Simulation summary

clean (2 × 1) Si(001) surface, band of the bend of GeH bonded to three Si (2 modes per cell) at the reacting site after the step SiH3CH3(g) → SiH2CH3* + H* (at neighbouring atoms of two dimers in one row (bare Ge and bare Ge)), A_cell = 2.4 nm² by rev-vdW-DF2 (remark: the product may have lower forms) → mean harmonic wavenumber weighted by IR intensity 544 cm-1
α-Al2O3 (space group R-3c, No. 167), nearest-neighbor H_i–La_Al pair, charge -1, C1 symmetry, local vibrational mode: the 2nd highest of 3 by PBEsol at r²SCAN's lattice → harmonic vibrational frequency (80-site supercell, single k-point) 1375 cm-1
β-Si3N4, nearest-neighbor H_i–V_Si pair, charge -3, Cs symmetry, local vibrational mode: the 2nd highest of 2 found about its light atoms, a bend or wag of H across its bond to N by PBEsol at r²SCAN's lattice → harmonic wavenumber ν̃ 1154 cm-1
SiO2(101) (α-cristobalite, 4.9 single silanols/nm²), band of the rock of SiH2 bonded to I and O (mixed with the twist of SiH2 bonded to I and O; skeletal bend at SiH2 bonded to I and O; one mode per cell) at the reacting site after the step O-H* + SiH2I2 → O-SiH2I* + HI, A_cell = 1.6 nm² by rev-vdW-DF2 (remark: such values missed their lab check in r2SCAN+rVV10; the product may have lower forms) → band position (harmonic approximation) 558 cm-1
HfZrO4 (space group Pc, No. 7), nearest-neighbor O_i–H_i pair, polar orthorhombic phase, Hf and Zr in alternate (001) planes, charge -1, at a 3-fold site of O, C1 symmetry, local vibrational mode: the highest of 3 found about its light atoms, mainly a stretch of O-H by DFT-r2SCAN (remark: further local modes may be missing; rough, as the stretch pulls hard on its neighbours) → harmonic wavenumber ν̃ 3271 cm-1, harmonic vibrational frequency of the deuterated defect (H → D) 2380 cm-1, ¹⁸O-labelled mode wavenumber in the harmonic approximation (label replacing the ¹⁶O of the defect) 3261 cm-1
4H-SiC(0001), with one H on each top Si atom, gain peak (mostly the symmetric C-H stretch of CH3 bonded to Si) in the infrared difference spectrum (after less before, reacting groups only, field normal to the surface, 20 cm-1 line width) of the step Si-H* + SiMe3(NMe2) → Si-SiMe3* + HNMe2, 1.0 nm² cell by r²SCAN+rVV10 (remark: the product may have lower forms) → band position (harmonic approximation) 3011 cm-1
h-BN (space group P63/mmc, No. 194), nearest-neighbor H_i–C_B pair, at the measured lattice, charge 0, C3v symmetry, local vibrational mode: the only one, mainly a stretch of C-H by RPBE → harmonic wavenumber ν̃ 3062 cm-1
monoclinic HfO2, nearest-neighbor Si_Hf–Si_Hf pair, charge 0, C1 symmetry, local vibrational mode: the 2nd highest of 2, mainly a stretch of O-Si by PBEsol at r²SCAN's lattice (remark: its lab check passed, but had no case like this; may lie within the host's longitudinal optical band) → harmonic wavenumber ν̃ 834 cm-1
clean (2 × 1) Ge(001) surface, band of the scissor of SiH2 bonded to Ge and Si (mixed with the antisymmetric deformation of SiH3 bonded to Si; one mode per cell) at the reacting site after the step Si2H6(g) → Si2H5* + H* (at neighbouring atoms of two dimers in one row (bare Ge and bare Ge)), A_cell = 2.6 nm² by r²SCAN+rVV10 (remark: the product may have lower forms) → band position (harmonic approximation) 910 cm-1, harmonic frequency with H replaced by D 656 cm-1
gaseous IrHCl⁺, triplet, cation of: chlorohydridoiridium by ωB97X-D3(BJ) → harmonic vibrational frequency of mode 1 of 3 (ascending order) 479 cm-1, harmonic vibrational frequency of mode 2 of 3 (ascending order) 606 cm-1, harmonic vibrational frequency of mode 3 of 3 (ascending order) 2427 cm-1
gaseous SiOCl, name: chlorooxosilicon by ωB97X-D3(BJ) → harmonic vibrational frequency of mode 1 of 3 (ascending order) 243 cm-1, harmonic vibrational frequency of mode 2 of 3 (ascending order) 533 cm-1, harmonic vibrational frequency of mode 3 of 3 (ascending order) 1212 cm-1
bare molybdenum (110) substrate, band of the in-plane vibration of H bonded to three Mo (the lower in wavenumber of 2 such; one mode per cell) at the reacting site before the step Br* + H* → HBr (earlier: HBr dissociates at a bond to H), A_cell = 1.1 nm² by rev-vdW-DF2 (remark: such values missed their lab check in r2SCAN+rVV10) → band position (harmonic approximation) 777 cm-1